Computed values

| Compound | System | Theory | Remark | Result |
|---|---|---|---|---|
| gas-phase dissociation MoCl5(NMe3)⁻ → MoCl4(NMe3) + Cl⁻ | - | ωB97M-V//ωB97X-D3(BJ) | not checked against measurements; far from the other functionals | fragmentation energy at 0 K 1.95 eV |
| amorphous multicomponent oxide with In, Ga and Zn cations in a mole ratio of 2:1:2 | O atom (bonded to 3 In and 1 Zn; 3.10 Å from the defect) at an O vacancy holding one H (charge -1; as H on metal; the missing O was bonded to 3 In; nearest metals In at 2.1 Å, In at 2.1 Å, In at 2.2 Å, Ga at 3.3 Å and In at 3.3 Å) | LAK on r2SCAN geometries | such values missed their lab check; a learned potential made the glass; metals trap two of the electrons, and in HSE06 such forms are almost never as stable as charge +1 | ¹⁷O quadrupole coupling C_Q (eQV_zz/h) -2.21 MHz |